Simulation summary

monoclinic MoTlOCl4 (C2, #5) by r²SCAN+rVV10 (remark: without LO-TO splitting) → ω_max(Γ) 885 1/cm
trigonal BiSbSSe2 (P3m1, #156) by PET-OMAD-S+D3(BJ) (machine-learned potential) → K0 45 GPa